Simulation summary

formula & space group & case & method & result \\
\hline
GaAlBP3 & P3m1 & - & HSE06 hybrid DFT & length of lattice vector a 3.644 angstrom; c lattice constant 9.101 angstrom \\
MoRh3Zn2 & P4/mmm & (110) surface, 6.0 Å film & HSE06 hybrid DFT & work function φ 4.69 eV \\